Σ41 (338)[1-10] symmetric tilt grain boundary in bcc Nb / r²SCAN / shortest Nb-Nb distance: 2.47 Å